First-principles data

Ti4W4Co4NiPt3 in Immm | DFT-PBEsol | density of states within about 0.4 eV of the Fermi level 0.911 states/eV per atom | energy of mixing from TiWCoPt and TiWCoNi in the Pmmm structure 5.958 meV/atom
Ti3Cu4Ge2 in P31m, neutral Cu-on-Ti antisite, supercell size: 27 atoms | DFT (LDA) | density of states within about 0.4 eV of the Fermi level 0.577 states/eV per atom
Ta4GaTe4S4 in F-43m | DFT-PBEsol | density of states within about 0.4 eV of the Fermi level 0.600 states/eV per atom
WReSeS3, sheet | DFT-PBEsol | density of states within about 0.4 eV of the Fermi level 0.386 states/eV per atom